Sb₂SSe₂ (space group Cc, no. 9) by DFT-r2SCAN (remark: doubtful: it relaxed to a cell whose proportions differ from the given one's by over 8%) -> formation energy -0.20 eV/atom
Au₂AgSn₄ (space group R3̄m, no. 166) by r²SCAN+SOC -> volume 23.9 Å³/atom
ZrMo2Se4Te2 (space group Cm) by BEEF-vdW -> density of states within about 0.2 eV of the Fermi level 0.510 states/eV per atom
Al4BiAs2 (space group P1) by rev-vdW-DF2 -> density of states within about 0.4 eV of the Fermi level 0.237 states/eV per atom
full-Heusler FeCo₂Ge, (110) biaxial strain, ε_∥ = -3%, ε_⊥ = 0 by DFT-r2SCAN -> largest spin moment on one atom 3.071 μB, energy relative to the unstrained cell 36.33 meV/atom, mean in-plane stress, positive in tension -17.98 GPa
CsGeTaS5 (space group P-1), at 3 GPa by DFT-HSE06 -> calculated smallest direct gap 1.466 eV
cubic Laves phase YCo₂ by mBEEF -> net magnetic moment 0.60 μB/atom; vs observed: YCo2 (amorphous): saturation moment per atom = 1.07 μB (approximate, moment per Co atom)
BaAu2SiS3Se (space group P1), on the lattice of BaAg2SiS3Se by WC -> calculated band gap 0.17 eV
CaPt2AlSn (space group P4/nmm) by DFT-r2SCAN (remark: without LO-TO splitting) -> highest zone-center phonon frequency 309 cm-1
LaScOS₂ (space group P4/nmm, no. 129) by DFT-r2SCAN -> volume 20.4 Å³/atom
MgPb₃TeS₂Se (space group P1, no. 1), at a pressure of 1 GPa by PET-MAD-S 1.6 (machine-learned potential) -> volume 26.8 Å³/atom
β-quartz SiO₂ by CHGNet 0.3.0 (machine-learned potential) -> energy relative to the P41212 structure 14.11 meV/atom
Fe₂Ga₂O₅ (space group P3̄m1, no. 164), ferromagnetic by rVV10 -> density of states within about 0.4 eV of the Fermi level 0.416 states/eV per atom, spin polarisation near the Fermi level -85.88 %, largest spin moment on one atom 3.598 μB
Hg3HfSe2Br6 (space group P21/c) by DFT-PBEsol -> hole mass (harmonic mean over directions) 1.183 m_e
WTaRe₂Te₈ (space group Imm2, no. 44) by rev-vdW-DF2 -> calculated band gap 0.00 eV
PbSn₂ZnTe₄ (space group Pmm2, no. 25) by DFT-HSE06 -> calculated band gap 0.00 eV
Ga₃Sc₂In₂N₇ (space group I4/mmm, no. 139) by DFT-r2SCAN -> density 6.704 g/cm³, mean distance to the nearest neighbour 2.102 Å, lattice constant a 3.186 Å, lattice constant c 30.59 Å, mean distance from the Ga site to its 6 nearest neighbours 2.192 Å
Rh₄CuZnGa₂ (space group I4mm, no. 107) by PET-MAD-S 1.6 (machine-learned potential) -> formation energy -0.54 eV/atom
VNiSi (space group Pnma, no. 62) by DFT-r2SCAN -> volume 12.0 Å³/atom
LiFeBr₂I₂ (space group C2, no. 5) by PBEsol+SOC -> net magnetic moment 0.00 μB/atom
AlB4N5 (space group I-4) by TASK -> mean electron effective mass 0.39 m_e
Pt₃S₂Se₂Te₂ (space group P3m1, no. 156), +3% axial strain in the [112̄0] direction by LAK -> calculated band gap 0.00 eV
KUO3 (space group Pm-3m) by TM -> net magnetic moment 0.20 μB/atom
Ga₂CuAgO₄ (space group P6̄m2, no. 187) by DFT-PBEsol -> formation energy -1.37 eV/atom